Calculated properties

crystal; case; theory; remark; result
antipolar orthorhombic (Pbca) HfO2 with Sn on 6.25% of the cation sites; clamped to the polar phase's (001) plane at +2% biaxial strain, in its own lowest orientation, one quasi-random Hf30Sn2O64 cell; r²SCAN+rVV10; -; "effective coordination of Sn atoms 6.8; mean bond length of tin atoms 2.145 Å; effective coordination of Hf atoms 6.8; mean bond length of hafnium atoms 2.148 Å; effective coordination of O atoms 3.4; mean bond length of oxygen atoms 2.146 Å"
rutile-based superlattice of TiO₂ and SnO₂ layered parallel to the (101) plane; cation planes per layer: 1/3, stress: zero, SG Pc; r²SCAN+rVV10; not checked against measurements; "Sn-site ECoN 6; largest tin shift from the ideal position 0.07 Å; largest oxygen shift from the ideal position 0.12 Å"